{"compound": "CsAgPbF6", "space_group": "P312", "system": "neutral Li interstitial, 27-atom cell", "method": "HSE06", "calculated largest spacing between adjacent energy levels near the Fermi level [eV]": 1.260, "calculated highest occupied to lowest unoccupied eigenvalue gap [eV]": 1.260, "maximum site-projected spin moment [μB]": 0.230}